Calculated properties

| compound | symmetry | case | method | remark | result |
|---|---|---|---|---|---|
| NiCuAl2 | P4/mmm, no. 123 | +1% equibiaxial strain in (001) | WC | - | density of states within about 0.2 eV of the Fermi energy 0.241 states/eV per atom; mean carrier speed at the Fermi energy 9.004 10⁵ m/s |
| Au5Ni4 | C2/m | - | DFT (PBEsol) | doubtful | total magnetic moment per atom 0.12 μB per atom |
| TiIr2Al | Fm-3m, no. 225 | - | DFT-LDA | - | ΔH_f -0.95 eV per atom |
| Nb2Mn3Au | P6_3/mmc, no. 194 | - | DFT (r2SCAN) | - | theoretical density 10.81 g/cm³; average nearest-neighbor distance ⟨d_NN⟩ 2.476 angstrom; lattice constant a 4.824 angstrom; unit-cell parameter c 8.348 angstrom; ⟨d⟩ from the Au site to its 12 NNs 2.714 angstrom |
| SrReTeO6 | P312, no. 149 | - | DFT (r2SCAN) | - | density of states within about 0.2 eV of the Fermi energy 0.402 states/eV per atom; near-E_F spin polarization 100 %; largest single-site spin moment (m_max) 0.686 μB |
| HfZr3Se6Te2 | P3m1, no. 156 | at 4.5 GPa | HSE06+D3(BJ) | - | computed electronic band gap 0.00 eV |
| Sc5GeSeS4 | C2/m, no. 12 | +2.4% equibiaxial strain in (010) | DFT (PBEsol) | - | cell volume per atom 20.3 Å³ per atom |
| CuInGaTe4 | P222 | - | DFT-LDA | - | ΔH_f -0.12 eV per atom |
| Rh2In3 | P-3m1, no. 164 | - | MACE-MPA-0 (machine-learned potential) | - | C44 42.13 GPa; ν_H 0.301; longitudinal wave speed c_L in a polycrystal 4.119 km s⁻¹; polycrystalline shear wave velocity 2.197 km s⁻¹; Debye temperature from elastic constants 269.5 K |
| EuCo4As3 | P4/mmm, no. 123 | - | MS-PBEl | - | total magnetic moment per atom 0.87 μB per atom |
| MgCuZn2O4 | I-42m, no. 121 | at 2 GPa | DFT (r2SCAN) | - | total magnetic moment per atom 0.12 μB per atom |
| In4AlP4Sb | Imm2, no. 44 | at 1 GPa | hybrid DFT (HSE06) | - | computed E_g (direct) 1.103 eV; median optical excitation energy 4.697 eV |
| Ca3Ga3Si2SbO14 | P321, no. 150 | - | hybrid DFT (HSE06) | - | ΔH_f -2.59 eV per atom |
| Lu5Se4S | I4/mmm, no. 139 | - | DFT (r2SCAN) | - | lattice constant a 3.894 angstrom; unit-cell parameter c 28.50 angstrom; theoretical density 9.393 g/cm³; average nearest-neighbor distance ⟨d_NN⟩ 2.720 angstrom |
| Sn2Te2Se | Cmc2_1, no. 36 | -2.25% uniaxial deformation along [100] | PET-MAD-S 1.6 (machine-learned potential) | - | cell volume per atom 30.5 Å³ per atom |
| WRh2Al | P4/mmm, no. 123 | under biaxial strain of +2% in the (100) plane, other dimensions fixed | hybrid DFT (HSE06) | - | computed electronic band gap 0.00 eV |